{"compound": "Zr3AgO", "space_group": "Pm-3m", "method": "r2SCAN", "theoretical band-gap energy [eV]": 0.00}
{"compound": "trigonal cesium barium lanthanum chloride CsBaLaCl₆", "space_group": "P3̄1c", "method": "r²SCAN+rVV10", "energy separation ΔE to the next valence band [eV]": 0.00}
{"compound": "tetragonal Nb-Cu-In compound Nb₂CuIn", "space_group": "P4/mmm", "method": "r2SCAN", "N(EF) [per eV per atom]": 0.81}
{"compound": "cubic Ta-Ir-Cu-Al compound TaIrCuAl", "space_group": "F4̄3m", "method": "r2SCAN", "cell volume per atom [Å³ per atom]": 14.6}
{"compound": "OsPS", "space_group": "P21/c", "method": "r²SCAN + SOC", "valence-band spin splitting Δv [meV]": 0.00, "coefficient α of the SOC-induced valence-band spin splitting [eV Å]": 0.00, "conduction-band spin splitting Δc [meV]": 0.00, "linear spin-splitting coefficient of the conduction band [eV Å]": 0.00}
{"compound": "TiNi4Pt", "space_group": "F-43m", "method": "r2SCAN", "real permittivity ε′ at 633 nm": -4.7, "optical dielectric constant (imaginary part, 633 nm)": 29}
{"compound": "monoclinic strontium copper rhodium oxide Sr₃CuRhO₆", "space_group": "C2/c", "method": "HSE06", "theoretical band-gap energy [eV]": 1.52}
{"compound": "monoclinic lithium nickel oxide Li₅Ni₇O₁₂", "space_group": "C2", "method": "r²SCAN+U", "electron effective mass for density of states calculations [m_e]": 4.8, "conduction-band effective DOS at 300 K [per cm³]": 2.6e+20, "energy of the next same-spin conduction band above the lowest conduction band [eV]": 0.39, "spin splitting between the conduction band edges [eV]": 0.09, "hole mass [m_e]": 1.9, "density-of-states mass md* for holes [m_e]": 2.6}
{"compound": "BiAlTeO6", "space_group": "P312", "method": "r²SCAN shifted to the HSE06 gap", "ordinary-ray index of refraction at a wavelength of 589 nm": 2.11, "index of refraction along c at a wavelength of 589 nm": 2.12}
{"compound": "monoclinic CaPb₂As₂O₆", "space_group": "C2/m", "method": "r²SCAN shifted to the HSE06 gap", "photon energy at which the direct absorption coefficient reaches 1 μm⁻¹ [eV]": 3.05, "theoretical absorption onset relative to the band gap [eV]": 0.18, "photon energy at which the direct absorption coefficient reaches 10 μm⁻¹ [eV]": 3.78, "linear absorption coefficient (direct transitions, 589 nm) [per μm]": 0.00, "ideal solar cell efficiency for a 0.5 μm thick absorber with direct absorption only [%]": 4.1}
{"compound": "monoclinic Ba-Zn compound BaZn₂", "space_group": "C2/c", "method": "r2SCAN", "width of the hyperbolic frequency range [eV]": 0.00, "mean imaginary part of the interband dielectric function from 800 to 2500 nm": 36}
{"compound": "hexagonal Li₉Mg₃(PO₄)₄F₃", "space_group": "P6₃", "method": "HSE06", "theoretical smallest direct gap [eV]": 7.69, "theoretical band gap in the presence of spin-orbit coupling [eV]": 7.68}